First-principles data

Task: estimate the r2SCAN+rVV10 result for a top Zn atom (originally bonded to 4 F and 1 O) carrying 2 SCH3 (the surface has 2 F fewer) on fluorinated hexagonal wurtzite (P6_3mc) ZnO(10-10) with 11.9 F/nm² (surface unit cell of 1.34 nm²) (remark: the surface is metastable, as it has a lower form).
Answer: Bader charge of the Zn atom 1.14 e, total Bader charge of the ligands -0.74 e, outward displacement of the Zn atom 0.24 Å, length of the Zn atom's shortest bond to the surface 2.01 Å and number of the Zn atom's remaining bonds to the surface 2